compound, case, theory, remark, Arrhenius-form activation energy for release of the gaseous product from the surface at 250 °C [eV], log10 of the prefactor of desorption of the gaseous product in s⁻¹ at 250 °C, log10[k_des(product) (s⁻¹)] at 250 °C
a-SiO2 slab with 4.1 surface OH per nm², "reaction C2H3O2* + H2O → AcOH + OH* at a full inhibitor layer of acetic acid (bound by AcOH + OH* → C2H3O2* + H2O; 3.4 per nm²), surface cell area 1.45 nm², p = 10 Pa", transition-state theory on r2SCAN+rVV10, this method missed its lab check on layers' densities and losses; one patch of a glass that a learned potential made; the slab has a lower form, 0.50, 16.4, 11.5